| formula | symmetry | system | theory | remark | result |
|---|---|---|---|---|---|
| ZrY2P3 (100) | I4/mmm, no. 139 | film 7.7 angstroms in thickness | HSE06 hybrid DFT | - | calculated bandgap 0.00 eV |
| MgCd2Se3 | C2/m | - | HSE06 hybrid DFT | - | shortest interatomic distance 2.751 Å |
| ZrRhPdNi | Pmmm | Au substituting for Rh, 1 in 8 | WC | doubtful | total magnetization of the cell 0.009 μ_B |
| Ni3Ge2 (10-11) | R-3m, no. 166 | film 8.3 angstroms in thickness | DFT (PBEsol) | - | calculated bandgap 0.00 eV |